Relaxed structures from a DFT study of these cases:
- a 2-atom Re cluster on monolayer MoS2
- a single Re adatom on monolayer MoS2
- a 3-atom Re cluster on monolayer MoS2
- a 4-atom Re cluster on monolayer MoS2
- a 5-atom Re cluster on monolayer MoS2
- a 6-atom Re cluster on monolayer MoS2

They can include metastable forms and reference structures, such as a clean host or a free molecule. Learned potentials proposed many of the starting structures, and made any amorphous part.

A slab (Mo16Re3S32, net moment 1 μB), relaxed in r2SCAN+rVV10:
51
Lattice="12.6896 0 0 6.3448 10.9895 0 0 0 21.6" pbc="T T F"
S 1.577 0.919 2.03
S 4.745 0.903 2.01
S 7.914 0.923 1.981
S 11.124 0.931 1.99
S 3.163 3.631 2.009
S 6.339 3.626 1.969
S 9.525 3.664 1.992
S 12.698 3.658 2.01
S 4.764 6.414 1.96
S 7.959 6.433 1.973
S 11.111 6.418 1.999
S 14.265 6.42 2.008
S 6.359 9.178 2.004
S 9.514 9.167 2.015
S 12.683 9.163 2.004
S 15.837 9.179 1.979
Mo 9.525 0.039 3.522
Mo 7.931 2.745 3.54
Mo 3.172 5.485 3.515
Mo 6.383 5.466 3.499
Mo 9.523 5.5 3.546
Mo 17.446 8.271 3.487
Mo 6.344 0.002 3.558
Mo 12.67 0.004 3.578
Mo 4.763 2.733 3.561
Mo 11.104 2.75 3.561
Mo 14.263 2.749 3.579
Mo 12.677 5.486 3.554
Mo 7.93 8.242 3.565
Mo 11.101 8.243 3.565
Mo 14.275 8.252 3.565
Mo 9.509 10.988 3.579
S 4.813 6.328 5.029
S 1.57 0.911 5.135
S 4.765 0.909 5.122
S 7.938 0.925 5.098
S 11.086 0.924 5.121
S 6.354 3.667 5.108
S 9.513 3.668 5.1
S 12.673 3.667 5.13
S 7.928 6.396 5.094
S 11.1 6.408 5.116
S 9.512 9.151 5.128
S 12.685 9.165 5.118
S 15.852 9.217 5.129
S 3.212 3.648 5.174
S 14.294 6.418 5.166
S 6.305 9.123 5.182
Re 17.201 7.984 6.423
Re 4.266 5.093 6.89
Re 15.426 6.62 7.211

A slab (Mo16Re3S32, net moment 3 μB), relaxed in r2SCAN+rVV10:
51
Lattice="12.6896 0 0 6.3448 10.9895 0 0 0 21.6" pbc="T T F"
S 1.593 0.92 1.993
S 4.76 0.915 2.004
S 7.928 0.919 1.995
S 11.102 0.925 1.985
S 3.172 3.656 1.993
S 6.344 3.662 1.998
S 9.51 3.666 1.993
S 12.691 3.662 1.99
S 4.753 6.407 2.019
S 7.931 6.411 1.993
S 11.098 6.415 1.993
S 14.267 6.407 1.985
S 6.345 9.164 2.019
S 9.518 9.159 1.998
S 12.685 9.159 1.995
S 15.864 9.157 2.013
Mo 9.525 0.025 3.543
Mo 12.694 0.028 3.547
Mo 11.102 2.754 3.545
Mo 9.516 5.495 3.55
Mo 12.683 5.493 3.545
Mo 15.84 5.477 3.548
Mo 14.259 8.223 3.543
Mo 3.171 0 3.558
Mo 1.588 2.747 3.553
Mo 4.758 2.749 3.558
Mo 7.928 2.747 3.555
Mo 6.356 5.486 3.554
Mo 4.768 8.237 3.551
Mo 7.944 8.237 3.554
Mo 11.102 8.245 3.555
Mo 12.694 10.987 3.557
S 1.589 0.922 5.115
S 4.76 0.915 5.111
S 7.934 0.918 5.111
S 11.106 0.935 5.107
S 3.168 3.658 5.115
S 6.347 3.659 5.115
S 9.519 3.667 5.105
S 12.684 3.667 5.104
S 7.941 6.404 5.115
S 11.101 6.407 5.105
S 14.26 6.399 5.107
S 9.522 9.158 5.115
S 12.689 9.155 5.111
S 15.852 9.164 5.107
S 4.75 6.355 5.167
S 6.388 9.193 5.167
Re 4.729 6.922 7.354
Re 5.886 8.93 7.354
Re 16.279 8.916 7.401

A slab (Mo16Re3S32, net moment 1 μB), relaxed in PBEsol:
51
Lattice="12.5632 0 0 6.2816 10.8801 0 0 0 21.3849" pbc="T T F"
S 7.835 0.914 1.947
S 6.277 3.588 1.931
S 4.722 6.354 1.914
S 7.883 6.372 1.934
S 15.678 9.085 1.944
S 1.561 0.907 1.992
S 4.698 0.895 1.972
S 11.013 0.921 1.956
S 3.13 3.587 1.957
S 9.43 3.627 1.959
S 12.568 3.622 1.975
S 11.002 6.352 1.966
S 14.106 6.363 1.956
S 6.297 9.088 1.966
S 9.423 9.077 1.977
S 12.558 9.074 1.968
Mo 6.281 0.004 3.526
Mo 9.431 0.035 3.492
Mo 12.544 0.002 3.546
Mo 4.713 2.71 3.525
Mo 7.851 2.718 3.51
Mo 10.993 2.721 3.53
Mo 14.123 2.719 3.541
Mo 6.32 5.413 3.462
Mo 9.428 5.445 3.514
Mo 12.557 5.431 3.524
Mo 15.692 5.435 3.452
Mo 7.852 8.161 3.53
Mo 10.992 8.161 3.532
Mo 14.132 8.164 3.532
Mo 17.274 8.186 3.455
Mo 9.415 10.879 3.545
S 4.75 6.243 4.979
S 1.557 0.905 5.104
S 4.715 0.905 5.09
S 7.86 0.916 5.07
S 10.975 0.911 5.094
S 3.18 3.64 5.131
S 6.285 3.637 5.08
S 9.418 3.632 5.073
S 12.55 3.626 5.1
S 7.844 6.335 5.062
S 10.991 6.343 5.085
S 14.17 6.344 5.133
S 6.247 9.03 5.149
S 9.419 9.06 5.096
S 12.559 9.073 5.087
S 15.692 9.121 5.096
Re 17.061 7.895 6.376
Re 4.265 4.979 6.832
Re 15.304 6.499 7.178

A slab (Mo16Re3S32, net moment 1 μB), relaxed in rev-vdW-DF2:
51
Lattice="12.6803 0 0 6.3402 10.9815 0 0 0 21.5842" pbc="T T F"
S 4.765 6.411 1.944
S 1.576 0.915 2.013
S 4.742 0.905 1.997
S 7.909 0.921 1.968
S 11.116 0.929 1.976
S 3.161 3.627 1.985
S 6.335 3.625 1.956
S 9.518 3.662 1.978
S 12.687 3.656 1.994
S 7.952 6.428 1.96
S 11.102 6.413 1.986
S 14.243 6.42 1.982
S 6.353 9.171 1.991
S 9.509 9.16 2.001
S 12.674 9.158 1.991
S 15.827 9.169 1.967
Mo 9.519 0.037 3.522
Mo 7.926 2.743 3.538
Mo 6.378 5.462 3.501
Mo 9.515 5.495 3.545
Mo 15.841 5.487 3.495
Mo 17.433 8.262 3.491
Mo 3.163 -0.001 3.578
Mo 6.339 0.004 3.558
Mo 12.661 0.003 3.577
Mo 4.758 2.736 3.559
Mo 11.096 2.747 3.559
Mo 14.254 2.744 3.572
Mo 12.671 5.48 3.551
Mo 7.925 8.236 3.564
Mo 11.094 8.237 3.564
Mo 14.264 8.242 3.563
S 4.795 6.301 5.035
S 1.571 0.914 5.145
S 4.76 0.913 5.133
S 7.934 0.925 5.11
S 11.078 0.923 5.133
S 6.351 3.663 5.119
S 9.507 3.665 5.112
S 12.667 3.661 5.139
S 7.922 6.393 5.107
S 11.094 6.402 5.125
S 9.507 9.145 5.139
S 12.676 9.158 5.129
S 15.836 9.209 5.141
S 3.208 3.671 5.176
S 14.294 6.407 5.174
S 6.306 9.117 5.191
Re 17.203 7.969 6.444
Re 4.283 5.045 6.925
Re 15.437 6.579 7.252

A slab (Mo16Re3S32, net moment 1 μB), relaxed in PBEsol:
51
Lattice="12.5632 0 0 6.2816 10.8801 0 0 0 21.3849" pbc="T T F"
S 4.716 0.92 1.94
S 7.847 0.92 1.94
S 10.952 6.35 1.916
S 14.174 6.35 1.916
S 6.282 9.055 1.945
S 9.403 9.067 1.925
S 12.563 9.082 1.918
S 15.723 9.067 1.925
S 1.564 0.906 1.972
S 11 0.906 1.972
S 3.124 3.612 1.998
S 6.282 3.613 1.982
S 9.439 3.612 1.998
S 12.563 3.612 1.997
S 4.713 6.317 1.97
S 7.85 6.317 1.97
Mo 6.282 0.002 3.501
Mo 1.566 2.695 3.538
Mo 4.705 2.689 3.53
Mo 7.858 2.689 3.53
Mo 10.997 2.695 3.538
Mo 6.282 5.424 3.536
Mo 9.441 5.442 3.537
Mo 15.686 5.442 3.536
Mo 12.563 5.517 3.461
Mo 4.709 8.15 3.502
Mo 7.854 8.149 3.502
Mo 10.986 8.169 3.471
Mo 14.14 8.169 3.471
Mo 6.282 10.873 3.518
Mo 9.449 10.877 3.492
Mo 15.677 10.877 3.492
S 9.433 9.06 5.047
S 12.563 9.062 5.035
S 15.693 9.06 5.047
S 1.589 0.838 5.129
S 10.974 0.837 5.129
S 4.713 0.882 5.081
S 7.85 0.882 5.081
S 6.282 3.602 5.085
S 4.707 6.352 5.079
S 7.856 6.352 5.079
S 11 6.396 5.057
S 14.127 6.396 5.057
S 6.282 9.038 5.056
S 3.13 3.614 5.167
S 9.433 3.613 5.168
S 12.563 3.949 5.227
Re 11.226 2.664 6.46
Re 13.901 2.664 6.46
Re 12.563 2.667 8.305

A slab (Mo16Re3S32, net moment 1 μB), relaxed in rev-vdW-DF2:
51
Lattice="12.6803 0 0 6.3402 10.9815 0 0 0 21.5842" pbc="T T F"
S 11.055 6.412 1.941
S 14.306 6.412 1.941
S 12.68 9.165 1.945
S 1.577 0.913 1.992
S 4.761 0.926 1.962
S 7.919 0.926 1.962
S 11.103 0.913 1.992
S 3.154 3.648 2.022
S 6.34 3.648 2.003
S 9.527 3.648 2.021
S 12.68 3.645 2.02
S 4.757 6.378 1.994
S 7.923 6.378 1.994
S 6.34 9.139 1.968
S 9.493 9.149 1.95
S 15.867 9.15 1.95
Mo 6.34 0.002 3.535
Mo 12.68 5.569 3.492
Mo 4.754 8.226 3.536
Mo 7.927 8.226 3.536
Mo 11.089 8.246 3.509
Mo 14.272 8.246 3.509
Mo 6.34 10.975 3.549
Mo 9.537 10.979 3.522
Mo 15.824 10.98 3.522
Mo 1.581 2.719 3.569
Mo 4.749 2.713 3.559
Mo 7.931 2.713 3.559
Mo 11.099 2.719 3.569
Mo 6.34 5.475 3.568
Mo 9.528 5.495 3.569
Mo 15.833 5.495 3.569
S 4.757 0.891 5.122
S 7.924 0.891 5.122
S 6.34 3.635 5.125
S 4.751 6.41 5.123
S 7.929 6.41 5.123
S 11.102 6.455 5.099
S 14.258 6.455 5.099
S 6.34 9.125 5.099
S 9.519 9.148 5.09
S 12.68 9.148 5.079
S 15.841 9.148 5.09
S 1.602 0.845 5.173
S 11.078 0.845 5.173
S 3.16 3.647 5.21
S 9.52 3.647 5.21
S 12.68 3.971 5.263
Re 11.333 2.684 6.522
Re 14.027 2.684 6.521
Re 12.68 2.695 8.371

A slab (Mo16Re4S32, net moment 2 μB), relaxed in r2SCAN+rVV10:
52
Lattice="12.6896 0 0 6.3448 10.9895 0 0 0 21.6" pbc="T T F"
S 3.159 3.671 1.901
S 1.579 0.861 1.972
S 4.763 0.86 1.979
S 7.934 0.914 2.02
S 11.087 0.921 2.009
S 6.396 3.689 1.978
S 9.514 3.666 2.026
S 12.639 3.687 1.982
S 4.802 6.444 1.971
S 7.949 6.419 2.022
S 11.092 6.417 2.029
S 14.23 6.442 1.983
S 9.52 9.139 2.022
S 6.358 9.15 1.998
S 12.685 9.158 2.025
S 15.849 9.169 2.009
Mo 14.226 2.719 3.444
Mo 15.862 5.551 3.445
Mo 4.788 2.732 3.452
Mo 17.456 8.258 3.548
Mo 19.024 10.975 3.548
Mo 9.517 0 3.575
Mo 7.937 2.739 3.571
Mo 11.097 2.746 3.575
Mo 6.355 5.508 3.568
Mo 9.517 5.493 3.59
Mo 12.688 5.496 3.571
Mo 7.932 8.242 3.581
Mo 11.105 8.244 3.59
Mo 14.274 8.248 3.575
Mo 9.511 10.975 3.569
Mo 12.7 10.987 3.571
S 3.196 3.648 4.852
S 1.573 0.891 5.149
S 7.939 0.91 5.138
S 11.109 0.91 5.123
S 12.721 3.648 5.144
S 9.514 3.655 5.14
S 4.773 6.434 5.149
S 7.93 6.412 5.141
S 11.109 6.407 5.14
S 14.305 6.39 5.144
S 6.337 9.162 5.125
S 9.516 9.159 5.141
S 12.695 9.165 5.141
S 15.871 9.156 5.123
S 4.738 0.956 5.157
S 6.299 3.662 5.154
Re 2.041 2.765 6.485
Re 3.382 5.092 6.48
Re 4.05 1.849 7.229
Re 5.177 3.809 7.233

A slab (Mo16Re4S32), relaxed in r2SCAN+rVV10:
52
Lattice="12.6896 0 0 6.3448 10.9895 0 0 0 21.6" pbc="T T F"
S 12.69 9.158 1.926
S 1.579 0.92 2.028
S 4.711 0.938 1.983
S 7.979 0.938 1.983
S 11.111 0.92 2.028
S 3.158 3.655 2.004
S 6.345 3.67 1.993
S 9.531 3.655 2.004
S 12.69 3.655 2.028
S 4.764 6.407 1.993
S 7.925 6.407 1.992
S 11.108 6.358 1.982
S 14.271 6.358 1.983
S 6.345 9.174 2.004
S 9.474 9.188 1.982
S 15.905 9.188 1.983
Mo 6.345 0.06 3.451
Mo 9.504 5.489 3.55
Mo 7.919 8.234 3.55
Mo 11.052 8.212 3.451
Mo 14.328 8.213 3.451
Mo 3.173 -0.001 3.588
Mo 9.516 -0.001 3.588
Mo 1.588 2.749 3.583
Mo 11.101 2.749 3.583
Mo 4.759 2.762 3.55
Mo 7.93 2.762 3.55
Mo 3.186 5.488 3.55
Mo 6.345 5.495 3.558
Mo 12.689 5.496 3.588
Mo 4.771 8.234 3.55
Mo 6.345 10.987 3.583
S 12.689 9.158 4.9
S 1.582 0.918 5.138
S 11.107 0.918 5.138
S 3.186 3.671 5.122
S 6.345 3.667 5.113
S 9.503 3.671 5.122
S 12.689 3.659 5.138
S 4.762 6.408 5.113
S 7.928 6.409 5.112
S 6.345 9.142 5.122
S 4.765 0.938 5.17
S 7.926 0.938 5.171
S 11.081 6.405 5.17
S 14.298 6.405 5.17
S 9.502 9.142 5.17
S 15.879 9.142 5.171
Re 11.293 8.352 6.432
Re 14.087 8.351 6.43
Re 12.689 10.772 6.43
Re 12.691 9.159 8.16

A slab (Mo16Re4S32), relaxed in r2SCAN+rVV10:
52
Lattice="12.6896 0 0 6.3448 10.9895 0 0 0 21.6" pbc="T T F"
S 7.931 0.916 1.914
S 1.586 0.926 2.005
S 4.722 0.939 1.985
S 11.14 0.939 1.984
S 3.164 3.668 2.025
S 6.306 3.683 1.984
S 9.556 3.684 1.984
S 12.698 3.668 2.025
S 4.749 6.405 2.005
S 7.931 6.421 1.99
S 11.112 6.406 2.005
S 14.276 6.401 2.025
S 12.692 9.114 1.985
S 15.86 9.114 1.984
S 6.354 9.153 1.991
S 9.508 9.153 1.99
Mo 7.931 2.787 3.455
Mo 6.36 5.513 3.548
Mo 9.502 5.514 3.548
Mo 4.781 8.246 3.548
Mo 11.08 8.246 3.549
Mo 6.354 10.967 3.549
Mo 9.508 10.968 3.549
Mo 12.656 10.97 3.455
Mo 15.896 10.97 3.455
Mo 1.587 2.744 3.581
Mo 4.756 2.749 3.581
Mo 11.106 2.749 3.581
Mo 3.175 5.496 3.581
Mo 12.687 5.497 3.581
Mo 7.931 8.242 3.563
Mo 14.276 8.239 3.581
S 7.932 0.916 4.897
S 1.586 0.894 5.116
S 3.169 3.665 5.137
S 12.693 3.665 5.136
S 4.778 6.422 5.115
S 7.931 6.415 5.12
S 11.084 6.422 5.116
S 14.276 6.406 5.137
S 6.348 9.155 5.12
S 9.514 9.156 5.12
S 4.747 0.904 5.177
S 11.115 0.904 5.177
S 6.349 3.68 5.177
S 9.513 3.68 5.177
S 12.673 9.154 5.176
S 15.878 9.154 5.177
Re 6.558 0.123 6.447
Re 9.305 0.122 6.447
Re 7.931 2.503 6.447
Re 7.931 0.916 8.241

A slab (Mo16Re4S32, net moment 2 μB), relaxed in r2SCAN+rVV10:
52
Lattice="12.6896 0 0 6.3448 10.9895 0 0 0 21.6" pbc="T T F"
S 6.418 9.195 1.837
S 1.6 0.938 1.929
S 4.762 0.923 1.941
S 7.93 0.911 1.931
S 11.101 0.923 1.925
S 6.341 3.635 1.923
S 9.527 3.675 1.949
S 12.682 3.678 1.948
S 4.748 6.397 1.865
S 7.992 6.43 1.907
S 9.554 9.179 1.937
S 12.678 9.164 1.95
S 15.789 9.169 1.875
S 3.169 3.683 1.952
S 11.119 6.415 1.972
S 14.265 6.412 1.964
Mo 4.787 8.282 3.314
Mo 6.37 5.542 3.396
Mo 3.179 0.015 3.5
Mo 6.348 0.008 3.503
Mo 4.751 2.743 3.504
Mo 7.957 2.727 3.491
Mo 11.103 2.747 3.501
Mo 14.249 2.761 3.498
Mo 3.197 5.536 3.471
Mo 9.535 5.502 3.522
Mo 12.689 5.489 3.532
Mo 14.26 8.248 3.508
Mo 7.946 8.259 3.456
Mo 11.111 8.252 3.518
Mo 6.359 10.985 3.453
Mo 15.861 10.973 3.473
S 1.569 0.906 5.041
S 11.112 0.888 5.024
S 6.358 3.698 4.981
S 6.303 9.084 5.013
S 15.931 9.076 4.989
S 9.505 9.17 5.046
S 4.761 0.918 5.061
S 7.955 0.898 5.052
S 3.152 3.698 5.053
S 9.524 3.654 5.06
S 12.676 3.65 5.074
S 7.897 6.442 5.084
S 11.104 6.422 5.086
S 14.295 6.42 5.106
S 12.693 9.176 5.069
Re 5.12 6.727 5.454
Re 3.382 5.567 6.494
Re 5.589 4.544 6.968
Re 6.686 6.488 7.192
S 4.55 6.202 8.473

A slab (Mo16Re4S32), relaxed in PBEsol:
52
Lattice="12.5632 0 0 6.2816 10.8801 0 0 0 21.3849" pbc="T T F"
S 4.698 0.83 1.926
S 1.552 0.857 1.939
S 3.137 3.629 1.883
S 12.521 3.645 1.948
S 6.342 3.676 1.926
S 4.745 6.387 1.939
S 14.096 6.374 1.948
S 7.844 0.912 1.984
S 10.968 0.919 1.971
S 9.426 3.634 1.983
S 7.872 6.359 1.977
S 10.983 6.352 1.984
S 9.422 9.043 1.978
S 6.286 9.064 1.963
S 12.559 9.059 1.983
S 15.681 9.082 1.971
Mo 4.776 2.682 3.38
Mo 14.088 2.69 3.433
Mo 15.707 5.495 3.434
Mo 9.412 0.006 3.539
Mo 7.859 2.739 3.536
Mo 10.989 2.719 3.546
Mo 9.426 5.439 3.55
Mo 12.563 5.44 3.529
Mo 6.297 5.465 3.532
Mo 7.853 8.159 3.544
Mo 14.133 8.165 3.546
Mo 17.269 8.182 3.516
Mo 9.409 10.854 3.532
Mo 12.55 10.865 3.535
Mo 18.823 10.874 3.516
Mo 10.995 8.157 3.55
S 3.224 3.579 4.797
S 1.552 0.868 5.111
S 4.689 0.915 5.136
S 7.844 0.911 5.095
S 10.987 0.904 5.096
S 6.263 3.642 5.136
S 9.419 3.627 5.11
S 12.595 3.615 5.113
S 7.856 6.35 5.11
S 10.998 6.343 5.102
S 14.16 6.325 5.113
S 4.736 6.381 5.111
S 6.268 9.075 5.091
S 9.421 9.062 5.11
S 12.562 9.07 5.11
S 15.703 9.073 5.096
Re 2.012 2.808 6.443
Re 3.286 5.014 6.443
Re 4.03 1.802 7.127
Re 5.166 3.769 7.128

A slab (Mo16Re4S32, net moment 1.9 μB), relaxed in rev-vdW-DF2:
52
Lattice="12.6803 0 0 6.3402 10.9815 0 0 0 21.5842" pbc="T T F"
S 3.16 3.666 1.902
S 1.58 0.861 1.957
S 4.758 0.86 1.961
S 7.925 0.915 2.004
S 11.079 0.922 1.992
S 6.389 3.686 1.962
S 9.507 3.664 2.01
S 12.629 3.682 1.965
S 4.8 6.437 1.957
S 7.942 6.413 2.006
S 11.082 6.413 2.012
S 14.221 6.44 1.965
S 6.354 9.143 1.979
S 9.513 9.133 2.006
S 12.675 9.152 2.01
S 15.836 9.162 1.992
Mo 14.208 2.716 3.449
Mo 15.847 5.556 3.449
Mo 4.797 2.721 3.456
Mo 17.443 8.253 3.542
Mo 19.01 10.966 3.542
Mo 9.509 0.001 3.57
Mo 7.93 2.741 3.568
Mo 11.09 2.745 3.573
Mo 6.351 5.5 3.568
Mo 9.51 5.488 3.586
Mo 12.681 5.49 3.563
Mo 7.925 8.236 3.577
Mo 11.098 8.238 3.586
Mo 14.263 8.241 3.573
Mo 9.508 10.967 3.568
Mo 12.686 10.98 3.569
S 3.2 3.643 4.851
S 7.933 0.91 5.146
S 11.101 0.907 5.131
S 11.102 6.402 5.146
S 6.331 9.156 5.133
S 15.86 9.15 5.131
S 1.571 0.887 5.155
S 4.735 0.946 5.175
S 6.303 3.662 5.176
S 9.506 3.653 5.151
S 12.706 3.651 5.156
S 4.772 6.432 5.155
S 7.926 6.408 5.15
S 14.287 6.389 5.156
S 9.509 9.15 5.15
S 12.685 9.158 5.151
Re 2.034 2.782 6.516
Re 3.363 5.084 6.515
Re 4.045 1.843 7.266
Re 5.181 3.812 7.265

A slab (Mo16Re4S32), relaxed in PBEsol:
52
Lattice="12.5632 0 0 6.2816 10.8801 0 0 0 21.3849" pbc="T T F"
S 4.663 0.927 1.944
S 7.9 0.927 1.945
S 10.999 6.295 1.944
S 14.127 6.295 1.944
S 9.38 9.098 1.944
S 12.563 9.067 1.908
S 15.746 9.098 1.944
S 1.564 0.91 1.987
S 10.999 0.91 1.987
S 3.127 3.619 1.963
S 6.282 3.634 1.952
S 9.436 3.619 1.963
S 12.563 3.62 1.987
S 4.718 6.343 1.952
S 7.845 6.343 1.952
S 6.282 9.083 1.963
Mo 6.281 0.066 3.424
Mo 10.936 8.127 3.424
Mo 14.19 8.127 3.424
Mo 1.573 2.722 3.545
Mo 4.713 2.734 3.513
Mo 7.85 2.734 3.513
Mo 10.99 2.722 3.545
Mo 3.154 5.435 3.513
Mo 6.282 5.44 3.522
Mo 9.409 5.435 3.513
Mo 4.723 8.151 3.513
Mo 7.841 8.151 3.513
Mo 6.282 10.877 3.545
Mo 3.142 -0.001 3.552
Mo 9.421 -0.001 3.552
Mo 12.563 5.441 3.552
S 12.563 9.067 4.863
S 1.564 0.91 5.104
S 4.708 0.937 5.14
S 7.855 0.937 5.14
S 10.999 0.91 5.104
S 3.155 3.635 5.087
S 6.282 3.63 5.08
S 9.408 3.635 5.087
S 12.563 3.619 5.104
S 4.714 6.345 5.08
S 7.85 6.345 5.08
S 10.968 6.329 5.14
S 14.158 6.329 5.14
S 6.282 9.05 5.087
S 9.395 9.054 5.14
S 15.731 9.054 5.14
Re 11.169 8.262 6.395
Re 13.957 8.261 6.395
Re 12.563 10.677 6.395
Re 12.563 9.067 8.133

A slab (Mo16Re4S32), relaxed in rev-vdW-DF2:
52
Lattice="12.6803 0 0 6.3402 10.9815 0 0 0 21.5842" pbc="T T F"
S 12.68 9.151 1.927
S 1.579 0.919 2.012
S 4.709 0.936 1.968
S 7.971 0.936 1.968
S 11.101 0.919 2.012
S 3.156 3.652 1.987
S 6.34 3.667 1.975
S 9.524 3.652 1.987
S 12.68 3.653 2.012
S 4.761 6.402 1.975
S 7.919 6.402 1.975
S 11.1 6.356 1.968
S 14.26 6.356 1.968
S 6.34 9.167 1.987
S 9.469 9.181 1.968
S 15.891 9.181 1.968
Mo 6.34 0.066 3.456
Mo 4.757 2.76 3.546
Mo 7.923 2.76 3.546
Mo 3.184 5.485 3.546
Mo 9.496 5.485 3.546
Mo 4.767 8.227 3.546
Mo 7.913 8.227 3.546
Mo 11.038 8.203 3.456
Mo 14.322 8.203 3.456
Mo 1.588 2.747 3.579
Mo 11.092 2.747 3.579
Mo 6.34 5.491 3.553
Mo 12.68 5.493 3.584
Mo 6.34 10.978 3.579
Mo 9.512 10.98 3.584
Mo 15.848 10.98 3.584
S 12.68 9.151 4.906
S 1.58 0.918 5.146
S 11.1 0.918 5.146
S 3.185 3.669 5.13
S 6.34 3.665 5.121
S 9.495 3.669 5.13
S 12.68 3.655 5.146
S 4.759 6.404 5.121
S 7.921 6.404 5.121
S 6.34 9.134 5.13
S 4.752 0.944 5.184
S 7.928 0.944 5.184
S 11.072 6.389 5.184
S 14.289 6.389 5.184
S 9.484 9.139 5.184
S 15.877 9.139 5.184
Re 11.276 8.341 6.455
Re 14.084 8.341 6.455
Re 12.68 10.772 6.455
Re 12.68 9.151 8.197

A slab (Mo16Re5S32, net moment 1 μB), relaxed in r2SCAN+rVV10:
53
Lattice="12.6896 0 0 6.3448 10.9895 0 0 0 21.6" pbc="T T F"
S 1.597 0.919 1.988
S 4.759 0.916 2.017
S 7.926 0.908 2.019
S 11.089 0.913 1.99
S 6.344 3.643 2.015
S 9.513 3.638 1.975
S 3.175 3.652 1.988
S 12.688 3.664 1.979
S 4.743 6.413 1.991
S 7.939 6.406 1.974
S 11.123 6.427 1.976
S 14.27 6.425 1.991
S 6.335 9.17 1.99
S 9.534 9.168 2.016
S 12.694 9.166 2.02
S 15.866 9.155 2.017
Mo 12.688 0.027 3.536
Mo 11.105 2.747 3.54
Mo 14.269 2.751 3.541
Mo 6.326 5.494 3.521
Mo 9.556 5.473 3.507
Mo 12.691 5.494 3.541
Mo 15.838 5.484 3.536
Mo 7.922 8.258 3.521
Mo 3.167 0.014 3.562
Mo 6.34 0.003 3.583
Mo 9.519 0.002 3.57
Mo 4.744 2.745 3.563
Mo 7.945 2.744 3.568
Mo 4.775 8.233 3.558
Mo 11.114 8.232 3.569
Mo 14.275 8.24 3.571
S 7.954 6.397 5.016
S 1.574 0.938 5.108
S 4.748 0.922 5.133
S 7.937 0.915 5.134
S 11.11 0.927 5.11
S 3.147 3.663 5.108
S 9.538 3.674 5.103
S 12.689 3.664 5.099
S 11.104 6.388 5.104
S 14.269 6.399 5.111
S 12.694 9.153 5.134
S 15.875 9.151 5.12
S 6.35 3.673 5.166
S 4.724 6.383 5.156
S 9.511 9.149 5.168
S 6.353 9.201 5.154
Re 7.68 6.554 7.267
Re 6.549 4.438 7.396
Re 5.27 6.266 7.357
Re 8.945 8.596 7.394
Re 6.723 8.783 7.357

A slab (Mo16Re5S32, net moment 1 μB), relaxed in r2SCAN+rVV10:
53
Lattice="12.6896 0 0 6.3448 10.9895 0 0 0 21.6" pbc="T T F"
S 7.931 6.433 1.933
S 9.553 9.183 1.95
S 1.579 0.939 1.988
S 4.766 0.906 1.978
S 7.936 0.867 1.982
S 11.086 0.925 2.002
S 6.336 3.636 1.958
S 9.525 3.642 1.982
S 3.15 3.695 2.014
S 12.692 3.681 2.023
S 11.148 6.416 2.017
S 12.71 9.137 2.025
S 15.86 9.137 2.037
S 6.288 9.191 1.96
S 4.75 6.41 2.054
S 14.294 6.403 2.061
Mo 3.172 0.007 3.529
Mo 12.681 0.015 3.542
Mo 4.732 2.736 3.521
Mo 7.924 2.707 3.515
Mo 6.378 5.459 3.513
Mo 9.519 5.5 3.485
Mo 7.916 8.317 3.453
Mo 11.108 2.748 3.562
Mo 14.271 2.751 3.569
Mo 3.18 5.487 3.62
Mo 12.702 5.486 3.604
Mo 14.281 8.232 3.608
Mo 4.774 8.254 3.585
Mo 11.093 8.251 3.561
Mo 12.691 10.982 3.556
Mo 15.86 10.981 3.571
S 7.942 6.5 4.963
S 1.587 0.91 5.101
S 4.748 0.918 5.096
S 7.925 0.913 5.111
S 11.106 0.92 5.12
S 3.176 3.632 5.135
S 6.341 3.611 5.072
S 12.685 3.644 5.144
S 9.464 3.665 5.123
S 6.378 9.183 5.095
S 9.484 9.17 5.078
S 12.671 9.163 5.132
S 15.875 9.161 5.149
S 4.843 6.389 5.231
S 11.055 6.397 5.178
S 14.281 6.406 5.176
Re 8.819 4.258 7.233
Re 8.123 6.553 7.185
Re 6.49 3.777 7.338
Re 5.848 5.956 7.349
Re 10.435 6.005 7.362

A slab (Mo16Re5S32, net moment 1 μB), relaxed in r2SCAN+rVV10:
53
Lattice="12.6896 0 0 6.3448 10.9895 0 0 0 21.6" pbc="T T F"
S 11.103 6.419 1.904
S 1.583 0.913 2.013
S 4.759 0.94 1.996
S 7.934 0.912 2.013
S 11.103 0.892 2.025
S 9.519 3.602 1.975
S 12.688 3.602 1.975
S 3.178 3.658 1.998
S 6.34 3.658 1.998
S 4.759 6.421 2.001
S 7.897 6.431 1.982
S 14.31 6.431 1.982
S 6.339 9.161 2.025
S 9.489 9.193 1.99
S 12.718 9.193 1.991
S 15.868 9.161 2.026
Mo 9.494 5.453 3.448
Mo 12.712 5.454 3.448
Mo 3.181 5.483 3.547
Mo 6.337 5.484 3.547
Mo 11.103 8.29 3.476
Mo 3.198 0.029 3.558
Mo 6.319 0.029 3.558
Mo 11.104 2.734 3.575
Mo 1.601 2.752 3.558
Mo 4.758 2.754 3.569
Mo 7.917 2.75 3.558
Mo 4.76 8.234 3.578
Mo 7.94 8.242 3.574
Mo 14.266 8.242 3.575
Mo 6.351 10.987 3.583
Mo 15.856 10.987 3.583
S 11.103 6.416 4.854
S 1.605 0.928 5.122
S 4.758 0.935 5.137
S 7.912 0.927 5.123
S 11.103 0.904 5.135
S 3.173 3.673 5.122
S 6.345 3.673 5.122
S 4.759 6.392 5.123
S 6.349 9.151 5.13
S 15.859 9.151 5.13
S 9.516 3.66 5.167
S 12.692 3.661 5.168
S 7.956 6.388 5.164
S 14.252 6.388 5.163
S 9.525 9.179 5.183
S 12.68 9.178 5.185
Re 9.737 5.683 6.496
Re 12.471 5.684 6.496
Re 11.103 7.957 6.494
Re 9.988 6.814 8.515
Re 12.226 6.816 8.515
